Ca2HgBr6 (space group C2/m), sheet, 3 layers / HSE12s+SOC / calculated band-gap energy: 3.22 eV
Rb2NbCl6 (space group Fm-3m), S substituting for Cl, 1 in 24 / r2SCAN / near-Fermi-level density of states (DOS, window half-width ≈ 0.4 eV): 0.696 states/eV per atom